Computed values

Task: estimate the HSE06 ΔSCF on r²SCAN+rVV10 geometries result for a Cl atom (in Cl5Ta; bonded to Ta; Cl-Ta 2.32 Å; one of 3 alike) of reacted TaCl5 (inserted into a surface Si-O bond) on dried a-SiO₂ with strained, exposed Si atoms and 1.4 free OH groups per nm² (coverage = 0.69/nm2) (remark: its lab check passed, but had no case like this; one small patch, and a learned potential made the glass; the surface is metastable, as it has a lower form; other products may be lower).
Answer: E_B(Cl 2p3/2) (adsorbate-free surface E_vac = 0, calibrated to one experimental line) 204.49 eV

Q: What does r²SCAN ΔSCF on r²SCAN+rVV10 geometries give for a Cl atom (in Cl3Ti; bonded to Ti) of the adsorbed product of the step TiCl4 → TiCl3* + Cl* on Ru(0001)-(2×2) with 0.25 ML of O in hcp sites (coverage = 0.99/nm2) (remark: its lab check passed, but had no case like this; the product may have lower forms)?
A: The Cl 2p3/2 BE (vs. E_F, one-point calibration to experiment) is 198.10 eV.